Calculated properties

compound; symmetry; system; theory; remark; result
the gas-phase dissociative ionization e⁻ + BH3(CO) → BH2(CO) + H⁺ + 2 e⁻; -; -; PBE0-D3(BJ)//ωB97X-D3(BJ); not checked against measurements; thermodynamic threshold energy at 0 K 16.80 eV
fluorinated rutile SnO2(110), with 4.7 terminal F and 4.7 bridging F per nm²; -; etch step *SnF + HF(g) → *SnF-F + H (on 1 O) (HF splitting its H-F bond), A_cell = 1.29 nm²; r2SCAN+rVV10; sensitive to the slab's thickness; product Sn-F bond length (new bond) 1.96 angstrom
gaseous VS2; -; name: vanadium disulfide; ωB97M-V//ωB97X-D3(BJ); "not checked against measurements; spin-contaminated; not a one-electron transition, so may not be a spectrum's first strong band"; vertical electron detachment energy of the anion 3.11 eV
Co→Ni substitution (Co in place of Ni) at the Σ3 (112)[1-10] symmetric tilt GB in CsCl-structure NiAl; -; replacing nickel 2.4 Å from the grain-boundary plane, one solute atom for every 0.80 nm²; r2SCAN; not checked against measurements; energy of the segregated solute minus that of the solute on a substitutional site in bulk NiAl -0.04 eV
a-Al2O3 with 7.2 F/nm²; -; reaction AlI2* + F* + HI(g) → AlI3* + HF(g) at a top Al atom (originally bonded to 2 O and 2 F), 1.11 nm² slab cell; HSE06-D3(BJ)//r2SCAN+rVV10; "not checked against measurements; a state may be metastable; one patch of a glass that a learned potential made; the surface is metastable, as it has a lower form"; reaction energy of the ligand's uptake 1.09 eV
CHCHCHCH* → CHCHCH* + CH* on N/Ti-terminated TiN(100); -; -; RPBE//rev-vdW-DF2; not checked against measurements; ΔE of reaction with adsorbates at infinite separation 1.69 eV
unsaturated bond on a Si atom bonded to three N atoms, close to the interface of Si3N4 on the polar faces of GaN; -; 5.1 Å into the amorphous Si3N4 from interface 2, the N face, (000-1), of GaN against Si3N4, total charge 0, reaction: Si• + HF → Si-F + H; HSE06; "one path at one site in one model; the start was held apart, and is no minimum; a higher saddle may be missing; more than one step, with one saddle converged; the path dips below its start; not checked against measurements"; activation energy of the forward reaction 0.38 eV
amorphous InGaZnO4 of low density (5.53 g/cm³); -; "O atom (bonded to 3 In; to 4 In without the defect; 3.21 Å from the defect) at an O vacancy (charge 0; the missing O was bonded to 2 In and 2 Zn; nearest metals In at 1.6 Å, In at 1.9 Å, Zn at 2.4 Å, Zn at 3.1 Å and Ga at 3.6 Å)"; r2SCAN; "such values missed their lab check; a learned potential made the glass"; "nuclear quadrupole coupling constant C_Q of ¹⁷O 2.76 MHz; quadrupolar asymmetry parameter η_Q 0.61"
clean Si(001)-(2×1) surface; -; "reaction Si2Cl6(g) → SiCl3* + SiCl3* (dissociative adsorption; the two halves go to the two atoms of one dimer) at whichever two nearby dimer atoms give the lowest path (bare Si and bare Si), in-plane supercell area 2.36 nm²"; r2SCAN+rVV10; -; "bond length r(Si–Si) in the reaction product (shorter of two bonds created) 2.33 angstrom; product Si-Si bond distance (longer of the two bonds formed) 2.34 angstrom"
O vacancy near the interface of a HfO2 and SiO2 bilayer on Si(110), HfO2 outermost; -; 1.2 Å into the amorphous SiO2 from interface 1, the upper (110) face of Si against SiO2, total charge 0, reaction: Si-Si + H2 → Si-H + H-Si; r2SCAN; "one path at one site in one model; not checked against measurements"; "initial-state energy on the reaction path, measured from the bare neutral site and isolated H2 0.48 eV; energy at the top of the minimum-energy path relative to the unreacted neutral site and isolated H2 1.81 eV; final-state energy relative to the isolated neutral site and gas-phase H2 -0.76 eV"
SiO2/4H-SiC(11-20) structure after nitridation; -; "O atom (bonded to 2 Si at 1.62 to 1.63 Å with an angle of 125°; 6.1 Å into the amorphous SiO2 from the interface) in a stack"; HSE06; one small model of the interface; ground-state IAO charge of O -0.93 e
amorphous GeS2; -; one He atom, at one cell's bottleneck, in a ring of 9 Ge and 9 S atoms, centred 2.38 Å from the nearest atom of the undisturbed glass, closest contact He to S 2.76 Å; transition-state theory on r2SCAN+rVV10; "not checked against measurements; a learned potential made the glass; uncertain by an order of magnitude or more; a real film may be far more permeable"; "cell-specific log10 permeability (mol/(m s Pa), dilute gas, T = 25 °C) -17.7; cell-specific log10 permeability (mol/(m s Pa), dilute gas, T = 200 °C) -15.9; cell-specific log10 permeability (mol/(m s Pa), dilute gas, T = 400 °C) -15.0"
H2O/Cu2O(111), clean surface; -; molecular adsorbate, areal density 0.81 nm⁻²; RPBE-D3//r2SCAN+rVV10; -; binding energy to the surface (negative if bound) -0.92 eV
anatase modification of TiO2; -; (112)-oriented film under +0.5% biaxial strain, space group C2/c; LDA; not checked against measurements; computed E_gap 2.11 eV
gas-phase dissociative ionization e⁻ + AlMe2(iPr) → AlMe2 + iPr⁺ + 2 e⁻; -; -; ωB97M-V//ωB97X-D3(BJ); not checked against measurements; thermodynamic threshold energy at 0 K 10.39 eV
4H-SiC; P63mc; Mg on Si's site next to a vacancy of C, 4H polytype, charge -1, spin 1/2, on the hexagonal site of C and the quasi-cubic site of Si, about Cs symmetry, nucleus: C with 4 Si at 1.88 to 1.91 Å, 1.88 Å from the atom with the most spin; PBEsol on HSE06 geometries; -; "isotropic ¹³C hyperfine coupling constant 11.8 MHz; ¹³C anisotropic hyperfine parameter b (A∥ = a + 2b) 4.45 MHz; atomic spin population (Voronoi partitioning) 0.048 electrons"
SiH2Cl2(a) → SiH2Cl(a) + Cl(a) on the Si-terminated (10-12) face of NbSi2; -; -; optB88-vdW//rev-vdW-DF2; not checked against measurements; ΔE of reaction with adsorbates at infinite separation -0.64 eV
gaseous InMe(OSiH3)⁻; -; singlet, anion of: methyl(siloxo)indium; ωB97X-D3(BJ); -; "r(In-C) 2.282 angstrom; r(In-O) 2.169 angstrom; carbon–indium–oxygen angle 93 °"
Ga,Ta-codoped polar orthorhombic ZrO2 (Pca2₁) with 12.5% Ga and 12.5% Ta on the cation sites; -; fully relaxed, single Zr24Ga4Ta4O64 SQS; PBEsol; not checked against measurements; "bulk modulus K (VRH) 159 GPa; shear modulus G (VRH) 83 GPa"
(Zn, Ta)-codoped w-AlN with Zn on 25% and Ta on 12.5% of cation sites; -; fully relaxed, single Al30Zn12Ta6N48 SQS; r2SCAN+rVV10; -; "mass density ρ 5.193 g/cm3; effective polar phonon frequency perpendicular to c 589 1/cm; c-axis effective polar phonon wavenumber 521 1/cm"
CH2C(CH)O(a) → CH2CCH(a) + O(a) on the Si-terminated (111) face of NiSi2; -; -; rev-vdW-DF2; not checked against measurements; ΔE of reaction with adsorbates at infinite separation 0.43 eV
unsupported 8-cation-layer HfO2 (101) slab cleaved from the tetragonal P42/nmc phase; -; bare slab, lateral cell dimensions optimized, areas based on the original cut, indices in the 3.6 × 3.6 × 5.2 Å basis; r2SCAN+rVV10; not checked against measurements; total energy of the corresponding bulk phase relative to the bulk m-phase (P21/c) 127.8 meV per cation
otherwise unpassivated GaN(11-20) surface; -; reaction C2H5* + H* → C2H6(g) (recombinative desorption) at two bonded surface atoms (Ga-C2H5 and N-H), in-plane supercell area 1.14 nm²; r2SCAN+rVV10; -; "q_B(reacting N, TS) -1.59 e; q_B(reacting Ga, TS) 1.62 e; q_B(reacting H, TS) 0.35 e; q_B(reacting C, TS) -0.41 e"
an isolated pair of neutral Co and Sn atoms; -; lowest electronic state found, head-on collision, by centre-of-mass energy; scalar-relativistic ωB97M-V; not checked against measurements; "classical turning point at 1 eV 1.906 angstrom; classical turning point at 3 eV 1.797 angstrom; classical turning point at 10 eV 1.603 angstrom; classical turning point at 30 eV 1.370 angstrom; classical turning point at 100 eV 1.100 angstrom; classical turning point at 300 eV 0.855 angstrom"